{"formula": "heavily Te-doped 4H-SiC (P6_3mc) with 2.78% substitution on the C sublattice (1.3×10²¹ cm⁻³)", "case": "periodic array of neutral dopants, site beside 4 Si (hexagonal), at the undoped r2SCAN lattice, second-lowest competing form, site symmetry 3m", "xc": "r²SCAN", "remark": "not checked against measurements", "energy relative to the preferred form with site symmetry m [eV]": 0.24, "average bond length around Te [Å]": 2.364, "length of the shortest bond to tellurium [Å]": 2.350, "largest distance from Te to a nearest neighbor [Å]": 2.369, "off-centre displacement of tellurium [Å]": 0.06, "magnetic moment per dopant atom [μ_B]": 0.51}
{"formula": "heavily N-doped 4H-SiC (P6_3mc) with 6.25% substitution on the Si sublattice (3.0×10²¹ cm⁻³)", "case": "periodic array of neutral dopants, site beside 4 C (quasi-cubic), at the undoped r2SCAN lattice, lowest competing form, moved to the site beside 4 C (hexagonal), site symmetry m", "xc": "r²SCAN", "remark": "not checked against measurements", "energy relative to the preferred form with site symmetry m [eV]": 0.13, "average bond length around N [Å]": 1.818, "length of the shortest bond to nitrogen [Å]": 1.592, "largest distance from N to a nearest neighbor [Å]": 2.461, "off-centre displacement of nitrogen [Å]": 0.29, "magnetic moment per dopant atom [μ_B]": 0.91}
{"formula": "heavily hydrogen-doped β-Ga2O3 (C2/m) with dopants occupying 5.56% of the oxygen sites (3.2×10²¹ atoms/cm³)", "case": "periodic array of neutral dopants, site beside 3 Ga (1 of them tetrahedral), at the undoped r2SCAN lattice, a competing form, moved to the site beside 3 Ga (2 of them tetrahedral), site symmetry m", "xc": "r²SCAN", "remark": "not checked against measurements", "energy relative to the preferred form with site symmetry m [eV]": 0.16, "average bond length around H [Å]": 1.931, "length of the shortest bond to hydrogen [Å]": 1.725, "largest distance from H to a nearest neighbor [Å]": 2.342, "off-centre displacement of hydrogen [Å]": 0.23}
{"formula": "InGaZnO4 (R3m) with Se on 2.78% of the O sites (1.4×10²¹ cm⁻³)", "case": "crystal with Ga and Zn in separate layers, periodic array of neutral dopants, site beside 1 Ga and 3 Zn, at the undoped r2SCAN lattice, a competing form, moved to the site beside 1 Zn and 3 In, site symmetry m", "xc": "r²SCAN", "remark": "not checked against measurements", "energy relative to the preferred form with site symmetry m [eV]": 0.27, "average bond length around Se [Å]": 2.436, "length of the shortest bond to selenium [Å]": 2.226, "largest distance from Se to a nearest neighbor [Å]": 2.508, "off-centre displacement of selenium [Å]": 0.26}